Task: estimate the HSE12 result for the (10-10) surface of AgF (space group P63/mmc) (7.9 Å film).
Answer: ionization potential 6.5 eV

Q: What does SCAN give for the (101) face of Zn2SiO4 (space group I-42m) (thickness t = 12.1 Å)?
A: The ionization potential is 7.4 eV.

Task: estimate the DFT (PBEsol) result for the (11-20) face of CsLuTe2 (space group P63/mmc) (thickness t = 6.6 Å).
Answer: ionization potential 3.9 eV

Task: estimate the BEEF-vdW result for the (10-10) surface of Pb2Sn4S3Se3 (space group P-3m1) (7.2 Å film).
Answer: ionization potential 5.1 eV

Task: estimate the DFT (PBEsol) result for a neutral Se vacancy (site 3 of 3) in a sheet of In2Ga2Se3Te (32-atom host supercell) (remark: doubtful).
Answer: ionization potential 5.5 eV

Q: What does DFT (r2SCAN) give for the (001) face of SrCa2Te3 (space group Immm) (thickness t = 13.6 Å)?
A: The ionization potential is 4.6 eV.

Task: estimate the HSE03 result for the (100) surface of Cs2MgI4 (space group I4/mmm) (14.5 Å film).
Answer: ionization potential 5.6 eV

Q: What does HISS give for the (100) face of avogadrite (KBF4) (space group Pnma) (thickness t = 4.3 Å)?
A: The ionization potential is 11.4 eV.

Q: What does DFT (PBEsol) give for the (010) face of Cu2CdGeSeTe3 (space group Cm) (thickness t = 4.3 Å)?
A: The ionization potential is 5.2 eV.

Task: estimate the DFT (r2SCAN) result for the (110) face of K2NiO2 (space group I4/mmm) (thickness t = 11.1 Å).
Answer: ionization potential 4.3 eV

Task: estimate the DFT (PBEsol) result for the (010) face of Fr2Zn2Te3 (space group C2/m) (thickness t = 6.7 Å) (remark: doubtful: the cell's symmetry or starting geometry may have kept it from a lower structure).
Answer: ionization potential 4.0 eV

Q: What does DFT (PBEsol) give for Se substituting for I in a sheet of CaTlTeI (1 in 9) (remark: doubtful)?
A: The ionization potential is 5.9 eV.